{"formula": "PtAu3", "sg": "I4/mmm", "xc": "PBEsol", "mean density of states in a window of roughly ±0.2 eV centred on E_F [states/eV per atom]": 0.265}